First-principles data

Task: estimate the r2SCAN with semicore states result for an O atom (bonded to 3 In and 1 Zn at 2.12 to 2.22 Å) in low-density amorphous InGaZnO4 (5.53 g/cm³) (quenched, defect-free, sample ID 3) (remark: such values missed their lab check; a learned potential made the glass).
Answer: ¹⁷O quadrupole coupling C_Q (eQV_zz/h) -1.98 MHz